With HSE06, we obtain for a lanthanum substitutional on zinc (LaZn) in wurtzite zinc(II) oxide a nearest-neighbour La–O distance, charge state +1 of 2.23 Å and an off-center displacement of La (charge state +1) of 0.02 Å.
Calculations on an O atom (bonded to 3 In and 1 Zn; 3.86 Å from the defect) at an O vacancy holding one H (charge +1; as H on metal; the missing O was bonded to 2 In, 1 Ga and 1 Zn; nearest metals Ga at 1.8 Å, Zn at 2.0 Å, In at 2.5 Å, In at 3.1 Å and In at 3.7 Å) in low-density amorphous InGaZnO4 (5.24 g/cm³) with r2SCAN (remark: not checked against measurements; a learned potential made the glass; without the cell's charged background, about 0.2 eV higher per unit of positive charge; with the core hole its sign may differ) yield an initial-state ΔBE(O 1s) vs. the O mean in the defect-free film of 0.18 eV and an initial-state O 1s core-level shift (CLS) from the same atom's binding energy in the pristine structure of -0.05 eV.
With r2SCAN, we obtain for a Ga atom (with a share of the trapped electrons; neighbours O at 1.88, 1.92 and 1.92 Å; nearest metal Ga at 2.56 Å; 1.55 Å from the defect) at an O vacancy (charge 0; the missing O was bonded to 1 In and 2 Ga; nearest metals Ga at 1.5 Å, Ga at 1.6 Å, In at 2.3 Å, Zn at 3.1 Å and Ga at 3.4 Å) in amorphous In-Ga-Zn-O (In:Ga:Zn = 1:1:2) (remark: a learned potential made the glass) an excess s-electron population in the atomic sphere over that of the same atom in the absence of the defect of 0.09.
Calculations on a Hf atom (in C6H18HfN3; bonded to 3 N, and to 3 O of the surface) of the adsorbed product of the step Hf(NMe2)4 → Hf(NMe2)3* + NMe2* on bare m-HfO2(-111) surface (coverage 0.76 per nm²) with HSE06 ΔSCF on r2SCAN+rVV10 geometries (remark: not checked against measurements; the product may have lower forms; less sure for a transition metal in a compound) yield a XPS chemical shift of Hf 4f7/2 with respect to Hf bonded to 4 N in TDMAHf vapor of 0.94 eV.
Calculations on wurtzite-type Al0.67Sc0.33N with gallium substituted on 16.7% of the cation sites ((0001) film at +1% biaxial strain, one quasi-random Al24Sc16Ga8N48 cell) with r2SCAN+rVV10 (remark: this method missed its lab check) yield a k_t² of 23.5 %.
Calculations on Si on N's site in Nb2N [P-31m] (the lowest of the inequivalent sites, rich limits set by the pure elements or spontaneous vacancies, ignoring other compounds) with r2SCAN (remark: not checked against measurements) yield a dissolution energy of Si from bulk Si (Nb-rich) of 1.44 eV and a dissolution energy of Si from bulk Si (N-rich) of 4.60 eV.
With r2SCAN ΔSCF, we obtain for an O atom (neighbours Ga at 1.89 Å (which has 4 O), Ga at 1.90 Å (5 O), Ga at 1.99 Å (4 O); 3.97 Å from the defect) at an O vacancy holding one H (charge +1; as H on metal; the missing O was bonded to 2 Ga and 1 Zn; nearest metals Zn at 1.9 Å, Ga at 2.1 Å, Ga at 2.2 Å, Ga at 3.2 Å and Zn at 3.2 Å) in gallium zinc oxide (amorphous, 1 Ga per 1 Zn) (remark: not checked against measurements; a learned potential made the glass; without the cell's charged background, about 0.2 eV higher per unit of positive charge) an O 1s XPS binding energy shift vs. the mean over O atoms in the defect-free film of 0.29 eV.
With r2SCAN+rVV10//rev-vdW-DF2, we obtain for the reaction CH3CH2CH2CH2* → CH3CH2CH2CH* + H* on Si-terminated tetragonal WSi2(112) (remark: the same calculation in rev-vdW-DF2 missed its lab check; the barrier may be too low, as DFT didn't follow the whole path) an ETS − EIS, with the adsorbed reactant as initial state of 1.57 eV.
With ωB97M-V//ωB97X-D3(BJ), we obtain for dissociative ionization of gaseous SO2Cl2 into SOCl2 + O⁺ + 2 e⁻ by electron impact (remark: not checked against measurements) a thermochemical threshold at 0 K of 17.75 eV.
With rev-vdW-DF2, we obtain for W(N(CH3)2)* → W* + N(CH3)2* on W(110) (remark: this method puts whole depositions too far uphill) an energy change of the surface reaction, each species adsorbed on its own of -0.12 eV.
With harmonic transition-state theory on RPBE//rev-vdW-DF2, we obtain for the reaction CH3F* → CH3* + F* on Mo/N-terminated β-Mo2N(001) a log₁₀ of the forward rate constant kf (s⁻¹) at 200 °C of 3.3, a log₁₀ of the forward rate constant kf (s⁻¹) at 300 °C of 4.7, a log₁₀ of the forward rate constant kf (s⁻¹) at 400 °C of 5.7, a log10 of the reverse rate constant in s⁻¹ at 300 °C, per site at unit coverages of -10.4 and a log10 of the reaction probability per incident gas molecule at 300 °C of -11.0.
With PBEsol, we obtain for a tungsten substitutional on tantalum (WTa) in hexagonal tantalum disilicide [P6222] (remark: not checked against measurements) a formation energy relative to the most stable W site in the extreme Ta-rich limit, where a native defect has zero formation energy of 0.12 eV, a formation energy relative to the most stable W site in the extreme Si-rich limit, where a native defect has zero formation energy of 0.00 eV and a formation energy above that of the most favorable W site, for chemical potentials at the middle of their allowed range of 0.00 eV.
With optB88-vdW//rev-vdW-DF2, we obtain for MoCl4(a) → MoCl3(a) + Cl(a) on the Mo(321) facet (remark: the same calculation in rev-vdW-DF2 missed its lab check; it probably has a faster way to split; a reactant or product has no intact minimum; further bonds break past the saddle) an ETS − EIS, with the adsorbed reactant as initial state of 0.07 eV and an apparent activation energy relative to the gas-phase reactant of -5.82 eV.
Calculations on the ligand transfer F* + AlCl(CH3)2 → CH3* + AlFCl(CH3), which hands CH3 to a top Y atom (originally bonded to 8 F) on YF3(010) slab (1.66 nm² cell) with r2SCAN+rVV10 (remark: this method missed its lab check on barriers; a higher saddle may lie on the way; a lower path may exist) yield a ΔE‡ relative to the adsorbed state of 1.46 eV, a transition-state energy vs. reactants at infinite separation of -0.13 eV, a reverse activation barrier relative to the adsorbed products of 1.11 eV and an overall energy barrier, desorption included (largest energy rise from any state to any later state) of 2.54 eV.
Calculations on the gas-phase dissociative ionization e⁻ + NMe2Pr → CH2NMe2⁺ + C2H5 + 2 e⁻ (parent molecule: N,N-dimethylpropylamine) with CCSD(T)//ωB97X-D3(BJ) yield a thermochemical threshold at 0 K of 8.86 eV.
With PBEsol ΔSCF on r2SCAN+rVV10 geometries, we obtain for a surface Ti atom (bonded to H and 5 N; 0.1 Å above the adsorbate-free surface's top heavy atom) beside reacted HBr (split into Br (on Ti) and H (on Ti)) on clean TiN(100) (coverage 0.86 per nm²) (remark: its lab check passed, but had no case like this; other products may be lower) a Ti 2p3/2 CLS relative to the substrate component of 0.13 eV.